Calculated properties

Calculations on the reactant complex of the gas-phase silylation ScBr3 + SiHCl3 → Sc(SiCl3)Br2 + HBr (singlet) with PBE0-D3(BJ)//ωB97X-D3(BJ) (remark: not checked against measurements) yield an enthalpy change from the free reactants at 298 K of -60.9 kJ/mol.
With PBE0-D3(BJ)//ωB97X-D3(BJ), we obtain for the reactant complex of the gas-phase ligand exchange VOCl3 + AlH(CH3)2 → VH(O)Cl2 + Al(CH3)2Cl (singlet) (remark: not checked against measurements) an enthalpy change from the free reactants at 298 K of -84.8 kJ/mol.
Calculations on the complex formed between Al(C2H5)3 and NH2 prior to the gas-phase abstraction yielding Al(C2H4)(C2H5)2 and NH3 (total electron spin 1/2) with ωB97M-V//ωB97X-D3(BJ) (remark: not checked against measurements) yield an enthalpy change from the free reactants at 298 K of -165.6 kJ/mol.
Calculations on the reactant complex of the gas-phase abstraction TaH3Cp2 + NH2 → TaH2Cp2 + NH3 (total electron spin 1/2) with ωB97M-V//ωB97X-D3(BJ) (remark: not checked against measurements; strong spin-orbit coupling is left out) yield an enthalpy change from the free reactants at 298 K of -15.4 kJ/mol.
With ωB97M-V//ωB97X-D3(BJ), we obtain for the reactant complex of the gas-phase abstraction Rh(EtCp)(CO)2 + Cl → Rh(cyclo[C(CH2CH2)CHCHCHCH])(CO)2 + HCl (total electron spin 1/2) (remark: not checked against measurements) an enthalpy change from the free reactants at 298 K of -156.5 kJ/mol.
Calculations on the reactant complex of the gas-phase protolysis MoO2I2 + CH3CH(CH3)OH → MoO2(CH3CH(CH3)O)I + HI (singlet) with ωB97M-V//ωB97X-D3(BJ) (remark: not checked against measurements) yield an enthalpy change from the free reactants at 298 K of -53.0 kJ/mol.
With r2SCAN-D4//ωB97X-D3(BJ), we obtain for the pre-reactive complex for gas-phase ligand exchange between TaF5 and SiCl(CH3)3 to form TaClF4 and SiF(CH3)3 (calculated as a singlet) (remark: not checked against measurements) an enthalpy change from the free reactants at 298 K of -48.6 kJ/mol.
With r2SCAN-D4//ωB97X-D3(BJ), we obtain for the reactant-complex minimum on the gas-phase potential energy surface for the silylation YCl3 + SiHCl3 → Y(SiCl3)Cl2 + HCl (calculated as a singlet) (remark: not checked against measurements) an enthalpy change from the free reactants at 298 K of -56.6 kJ/mol.
Calculations on the product complex of the gas-phase protolysis Co(acac)2 + HI → Co(acac)I + Hacac (quartet; Hacac: acetylacetone (enol), acac: acetylacetonate) with PBE0-D3(BJ)//ωB97X-D3(BJ) (remark: not checked against measurements) yield an enthalpy change from the free reactants at 298 K of -76.3 kJ/mol.
With ωB97M-V//ωB97X-D3(BJ), we obtain for the reactant complex of the gas-phase abstraction Sc(N(CH3)2)3 + H → Sc(CH3NCH2)(N(CH3)2)2 + H2 (doublet) (remark: not checked against measurements) an enthalpy change from the free reactants at 298 K of -83.5 kJ/mol.
With PW6B95-D3(BJ)//ωB97X-D3(BJ), we obtain for the reactant complex of the gas-phase protolysis Ta(NH2)2F3 + NH3 → Ta(NH2)3F2 + HF (singlet) (remark: not checked against measurements) an enthalpy change from the free reactants at 298 K of -82.3 kJ/mol.
With PW6B95-D3(BJ)//ωB97X-D3(BJ), we obtain for the reactant complex of the gas-phase protolysis In(CH3)3 + CH3CH2OH → In(CH3CH2O)(CH3)2 + CH4 (singlet) (remark: not checked against measurements) an enthalpy change from the free reactants at 298 K of -44.3 kJ/mol.
Calculations on an intermediate species in the vapor-phase ligand exchange of Ti(CH3)Cl3 with AlI3 producing Ti(CH3)Cl2I and AlClI2 (2S+1 = 1, both reactant-side and product-side bonds present) with PW6B95-D3(BJ)//ωB97X-D3(BJ) (remark: not checked against measurements) yield an enthalpy change from the free reactants at 298 K of -66.2 kJ/mol.
Calculations on an intermediate complex in the gas-phase protolytic reaction between W(NH2)2Cl4 and NH3 forming W(NH2)3Cl3 and HCl (singlet spin state, no reacting bonds other than H–N (old) and W–N (new)) with r2SCAN-D4//ωB97X-D3(BJ) (remark: not checked against measurements) yield an enthalpy change from the free reactants at 298 K of -30.1 kJ/mol.
Calculations on an intermediate of the gas-phase ligand exchange Pt(CH3)3Cp + AlCl3 → Pt(CH3)3Cl + AlCpCl2 (2S+1 = 1, both reactant-side and product-side bonds present) with PBE0-D3(BJ)//ωB97X-D3(BJ) (remark: not checked against measurements) yield an enthalpy change from the free reactants at 298 K of -96.1 kJ/mol.
With ωB97M-V//ωB97X-D3(BJ), we obtain for the pre-reactive complex for gas-phase ligand exchange between HfH2Cl2 and BH3 to form HfH3Cl and BH2Cl (calculated as a singlet) (remark: not checked against measurements) an enthalpy change from the free reactants at 298 K of -221.4 kJ/mol.
With PW6B95-D3(BJ)//ωB97X-D3(BJ), we obtain for the product complex for the gas-phase ligand-exchange reaction Pt(CH3)F5 + Al(CH3)3 → Pt(CH3)2F4 + Al(CH3)2F (S = 1) (remark: not checked against measurements; a species has a lower, rearranged form; strong spin-orbit coupling is left out; a species is a high-lying triplet, not what would really form) an enthalpy change from the free reactants at 298 K of -623.3 kJ/mol.
With PBE0-D3(BJ)//ωB97X-D3(BJ), we obtain for the reactant complex of the gas-phase protolysis WOF4 + CH3CH(CH3)OH → WO(CH3CH(CH3)O)F3 + HF (singlet) (remark: not checked against measurements) an enthalpy change from the free reactants at 298 K of -86.5 kJ/mol.
With ωB97M-V//ωB97X-D3(BJ), we obtain for the pre-reactive complex for the protonolysis reaction WBr5 + H2O2 → W(OOH)Br4 + HBr in the gas phase (total electron spin 1/2) (remark: not checked against measurements; strong spin-orbit coupling is left out) an enthalpy change from the free reactants at 298 K of -60.4 kJ/mol.
With PBE0-D3(BJ)//ωB97X-D3(BJ), we obtain for the pre-reactive complex of the gas-phase protonolysis reaction WOF4 + HN(CH3)2 -> WO(N(CH3)2)F3 + HF (calculated as a singlet) (remark: not checked against measurements) an enthalpy change from the free reactants at 298 K of -115.3 kJ/mol.
With r2SCAN-D4//ωB97X-D3(BJ), we obtain for the pre-reaction complex of the gas-phase protolysis Ga(CH3)3 + (CH3)3CNH2 → Ga((CH3)3CNH)(CH3)2 + CH4 (calculated as a singlet) (remark: not checked against measurements) an enthalpy change from the free reactants at 298 K of -83.5 kJ/mol.
Calculations on the product complex for the gas-phase ligand-exchange reaction Al(CH3)2Cl + SiH2I2 → Al(CH3)2I + SiH2ClI (calculated as a singlet) with PBE0-D3(BJ)//ωB97X-D3(BJ) (remark: not checked against measurements) yield an enthalpy change from the free reactants at 298 K of -34.7 kJ/mol.
With r2SCAN-D4//ωB97X-D3(BJ), we obtain for the pre-reactive complex for gas-phase ligand exchange between WH2Br3 and BH3 to form WH3Br2 and BH2Br (total electron spin 1/2) (remark: not checked against measurements; strong spin-orbit coupling is left out) an enthalpy change from the free reactants at 298 K of -132.7 kJ/mol.
With PBE0-D3(BJ)//ωB97X-D3(BJ), we obtain for the pre-reactive complex for the oxidative addition reaction Mo(C6H6)(CO)2 + HCl → MoH(C6H6)Cl(CO)2 in the gas phase (calculated as a singlet) (remark: not checked against measurements) an enthalpy change from the free reactants at 298 K of -59.3 kJ/mol.
With ωB97M-V//ωB97X-D3(BJ), we obtain for the reactant complex of the gas-phase protolysis Al(C2H5)2(OH) + H2O → Al(C2H5)(OH)2 + C2H6 (singlet) (remark: not checked against measurements) an enthalpy change from the free reactants at 298 K of -72.9 kJ/mol.
Calculations on the pre-reactive complex for gas-phase ligand exchange between TaH3(CH3O)2 and AlH3 to form TaH4(CH3O) and AlH2(CH3O) (calculated as a singlet) with r2SCAN-D4//ωB97X-D3(BJ) (remark: not checked against measurements) yield an enthalpy change from the free reactants at 298 K of -172.9 kJ/mol.
Calculations on the reactant complex of the gas-phase abstraction Ti(N(CH3)2)3Cp + OH → Ti(CH3NCH2)(N(CH3)2)2Cp + H2O (total electron spin 1/2) with PBE0-D3(BJ)//ωB97X-D3(BJ) (remark: not checked against measurements) yield an enthalpy change from the free reactants at 298 K of -158.9 kJ/mol.
Calculations on the reactant complex of the gas-phase abstraction Rh(MeCp)(chd) + NH2 → Rh(cyclo[C(CH2)CHCHCHCH])(chd) + NH3 (doublet; chd: 1,3-cyclohexadiene) with r2SCAN-D4//ωB97X-D3(BJ) (remark: not checked against measurements) yield an enthalpy change from the free reactants at 298 K of 1.0 kJ/mol.
Calculations on the reactant complex of the gas-phase ligand exchange Ni(Me-amd)2 + BH3 → NiH(Me-amd) + BH2N(C(CH3)(NCH3))(CH3) (singlet; Me-amd: N,N'-dimethylacetamidinate) with PBE0-D3(BJ)//ωB97X-D3(BJ) (remark: not checked against measurements; spin-contaminated) yield an enthalpy change from the free reactants at 298 K of -144.2 kJ/mol.
With r2SCAN-D4//ωB97X-D3(BJ), we obtain for the reactant complex (RC) for the abstraction SiH3N(CH3)2(g) + Br(g) → SiH2N(CH3)2(g) + HBr(g) (total electron spin 1/2) (remark: not checked against measurements) an enthalpy change from the free reactants at 298 K of -79.7 kJ/mol.
Calculations on the product complex for the gas-phase ligand-exchange reaction GaH2(C2H5) + AlH3 → GaH3 + AlH2(C2H5) (calculated as a singlet) with PW6B95-D3(BJ)//ωB97X-D3(BJ) (remark: not checked against measurements) yield an enthalpy change from the free reactants at 298 K of -141.0 kJ/mol.
With PBE0-D3(BJ)//ωB97X-D3(BJ), we obtain for the pre-reactive complex for the oxidative addition reaction W(CO)5 + HBr → WHBr(CO)5 in the gas phase (calculated as a singlet) (remark: not checked against measurements) an enthalpy change from the free reactants at 298 K of -69.9 kJ/mol.